ScIn5S4 [C2/m]; r²SCAN+rVV10; theoretical bandgap: 0.00 eV
(110) tetragonal LiAsN2 surface [No. 122]; r2SCAN; surface formation energy: 1.73 J/m²
tetragonal ThFeSi3 [No. 107]; r2SCAN; mass density: 7.48 g/cc; energy relative to competing phases: 0 meV/atom; energy of cohesion: 5.44 eV per atom; Fermi-level density of states: 0.37 per eV per atom
rhombohedral Ba2ThZr4N8 [No. 166]; HSE06; theoretical bandgap: 0.82 eV
monoclinic CuV2O6 [No. 5]; r²SCAN+U; energy of the lowest non-altermagnetic order relative to the lowest altermagnetic order: -1.8 meV per magnetic atom
rhombohedral Rb3TlCu2Ti3Se8 [No. 166]; r2SCAN; K0: 50 GPa
orthorhombic CsSrI3 [No. 63]; diffusion Monte Carlo on cohesion (with LDA's fixed nodes); diffusion Monte Carlo cohesive energy: 3.36 eV per atom
Ag4PtSe3 [P-1]; r²SCAN+rVV10; mass density: 9.18 g/cc; energy relative to competing phases: 46 meV/atom; energy of cohesion: 3.53 eV per atom; Fermi-level density of states: 0.19 per eV per atom
(010) monoclinic GaTi2TaO8 surface [No. 7]; r2SCAN; surface formation energy: 1.04 J/m²
(100) orthorhombic CsSrBr3 surface [No. 62]; r2SCAN; surface formation energy: 0.24 J/m²
orthorhombic ZnMn2SiS5 [No. 35]; r2SCAN; magnetization M: 0.00 μB/atom
monoclinic TiTa3N6 [No. 12]; r2SCAN; E_f: -1.34 eV per atom
hexagonal Mn5N [No. 187]; PBEsol; K0: 326 GPa
monoclinic AgNiPd3Se4 [No. 4], double counting: fixed, bands: pbesol, kelvin: 600; PBEsol+DMFT at 600 K with a fixed double counting; magnetic-ion character at the poorer band edge in DMFT, set to 0 if gapless or if a wide band determines the gap: 0.00 %
tetragonal RuAl3 [No. 136]; r2SCAN; magnetization M: 0.00 μB/atom
tetragonal Hf2Ti3Co2Pd13 [No. 123]; r2SCAN; E_f: -0.63 eV per atom
trigonal ZnHfMoO6 [No. 149]; r2SCAN; magnetization M: 0.00 μB/atom
cubic Hf8CoPd9Sn8 [No. 216]; r2SCAN; E_f: -0.68 eV per atom
ferroselite (FeSe2); PBEsol; magnetization M: 0.00 μB/atom
orthorhombic Ni2Pd6Sb [No. 71]; r2SCAN; E_f: -0.12 eV per atom
orthorhombic PdTe4 [No. 53]; r²SCAN+rVV10; mass density: 7.29 g/cc; energy relative to competing phases: 69 meV/atom; energy of cohesion: 3.03 eV per atom; Fermi-level density of states: 0.38 per eV per atom
triclinic CuMgMo2N3 [No. 1]; r2SCAN; magnetization M: 0.00 μB/atom
orthorhombic BaMg2O3 [No. 71]; r2SCAN; volume per atom: 13.2 Å³ per atom
orthorhombic BiAl2O5 [No. 58]; r²SCAN+rVV10; theoretical bandgap: 0.63 eV
Co3Ni [Pm-3m]; r2SCAN; modulus of rigidity: 86 GPa; elastic modulus: 228 GPa
tetragonal ZrIr2Pt [No. 123]; r2SCAN; E_f: -0.90 eV per atom
monoclinic Ti2V3N5 [No. 12]; r2SCAN; maximum local moment m_max: 1.30 μ_B
tetragonal Sr2VO4 [No. 139]; r²SCAN+U; maximum local moment m_max: 0.77 μ_B; magnetisation μ0M: 0.00 T; min(E_non-FM) − EFM: -9.5 meV per magnetic atom
tetragonal NdCo2Ge2 [No. 139]; r2SCAN; K0: 114 GPa
monoclinic Sc2Ta2N [No. 12]; r2SCAN (remark: the magnetic order is undecided); magnetization M: 0.00 μB/atom
(40-1) monoclinic CsEuYF7 surface [No. 8]; r²SCAN+rVV10 (remark: may be polar); surface formation energy: 0.54 J/m²
monoclinic Ti2MnIr [No. 6]; r2SCAN; mass density: 9.34 g/cc; energy relative to competing phases: 219 meV/atom; energy of cohesion: 5.39 eV per atom; Fermi-level density of states: 0.96 per eV per atom